TiZrNiSi3 (Amm2) was studied in MACE-MPA-0 (machine-learned potential), where its formation energy equals -0.52 eV/atom.